Computed values

HSE06 on r²SCAN geometries predicts that an In atom (bonded to 5 O; 3.24 Å from the defect) at interstitial H (charge -1; as a hydroxyl; nearest metals Ga at 2.3 Å, In at 2.8 Å, In at 2.9 Å, In at 3.2 Å and In at 3.3 Å) in non-crystalline InGaZnO4 (remark: such values missed their lab check, which had only other elements; a learned potential made the glass; it may ionize in a larger cell; metals trap two of the electrons, and in HSE06 such forms are almost never as stable as charge +1) has an indium-115 quadrupolar coupling C_Q of 161 MHz.
HSE06 (partly with r²SCAN force constants) + T-matrix and Boltzmann transport predicts that Ga on C's site in 4H-SiC in P63mc (4H polytype, hexagonal (h) C site, charge -1, no free-carrier scattering, 1e20 defects/cm³, averaged over directions) (remark: the same calculation in r2SCAN missed its lab check on dopants that give free carriers; the defect's scattering is probably a little low) has a κ_lat at 300 K with the defect modeled as a pure force-constant perturbation of 284 W/(m K).
r²SCAN ΔSCF on r²SCAN+rVV10 geometries gives a Cl atom (bonded to Ta; accepting 2 H bonds from O; one of 5 alike) of intact adsorbed TaCl5 on hydroxylated α-Al2O3(0001) (15.3 bridging OH/nm²) (surface concentration Γ = 0.73 nm⁻²) (remark: not checked against measurements; a bond of the surface opens) a Cl 2p3/2 core-level shift relative to Cl bonded to Ta in gas-phase TaCl5 (heavy-atom neighbor at 2.32 Å) of -2.30 eV, an initial-state part of the Cl 2p3/2 shift (relative to Cl bonded to Ta in gaseous TaCl5, 2.32 Å from its heavy neighbour) of -1.51 eV and a final-state (screening) part of the Cl 2p3/2 shift (relative to Cl bonded to Ta in gaseous TaCl5, 2.32 Å from its heavy neighbour) of -0.79 eV.
a collision-limit estimate on ωB97M(2)//PBE0-D3(BJ) predicts that the gas-phase reaction Ag(hfac)(OH2) → Ag(hfac) + H2O (hfac: hexafluoroacetylacetonato) (remark: not checked against measurements) has a log10 of the upper limit to the high-pressure-limit rate constant (s⁻¹) at 200 °C of 10.0, a log10 of the upper limit to the high-pressure-limit rate constant (s⁻¹) at 300 °C of 11.1 and a log10 of the upper limit to the high-pressure-limit rate constant (s⁻¹) at 400 °C of 11.9.
HSE06-D3(BJ)//r²SCAN+rVV10 predicts that the etch step (*O)2SiF2 + COF2(g) → (*O)SiF3 + *OCOF (COF2 breaking the Si-O back bond) on α-quartz SiO2(0001) with a surface F density of 9.7 nm⁻² (in-plane cell area of 1.44 nm²) (remark: one edge is a state of the slab's back) has a calculated energy gap Eg of the thin slab with its surface states prior to the reaction of 7.75 eV, a pre-reaction highest occupied energy level of the slab with respect to vacuum of -10.33 eV, a LUMO level of the slab before the etch step (E_vac = 0) of -2.58 eV and a calculated thin-slab band gap including surface states with the products adsorbed of 7.26 eV.
HSE06 ΔSCF on r²SCAN+rVV10 geometries gives a C atom (bonded to 2 C and N) of intact adsorbed aniline on bare monoclinic HfO2(001) (coverage 0.95 per nm²) (remark: its lab check passed, but had no case like this; the surface is metastable, as it has a lower form) a C 1s core ionization energy (relative to the vacuum level of the surface with no adsorbate, calibrated using one experimental peak) of 291.58 eV.
PBEsol on r²SCAN geometries predicts that silver impurity atoms dissolved in TaSi2 in P6222 (chemical potentials bounded by the elemental phases or spontaneous vacancy formation, competing compounds not considered) (remark: the same calculation in r2SCAN missed its lab check; this route is in doubt) has an equilibrium Ea for Ta-vacancy-assisted diffusion from the ground-state site, Ta-rich of 11.28 eV and an equilibrium Ea for Ta-vacancy-assisted diffusion from the ground-state site, Si-rich of 6.94 eV.
r²SCAN predicts that an O atom (neighbours In at 2.07 Å (which has 3 O), In at 2.09 Å (4 O), In at 2.20 Å (6 O); 2.14 Å from the defect) at an O vacancy (charge +1; the missing O was bonded to 2 In and 2 Zn; nearest metals In at 1.8 Å, Zn at 2.3 Å, Zn at 2.6 Å, In at 2.6 Å and Zn at 3.3 Å) in a-InZnO (In:Zn = 2:1) (remark: a learned potential made the glass; it may ionize in a larger cell; this form is never the stable one in HSE06) has a s-orbital spin population in the atom's PAW sphere of 0.008 electrons and a p-orbital spin population in the atom's PAW sphere of 0.079 electrons.